| compound | case | theory | remark | segregation energy from a substitutional site in bulk Ir (negative if bound) (most stable site) [eV] |
|---|---|---|---|---|
| Ti solute at the Σ5(210)[001] STGB in fcc Ir | solute concentration at the boundary of 1 atom/0.83 nm² | RPBE | the same calculation in r2SCAN missed its lab check | -0.11 |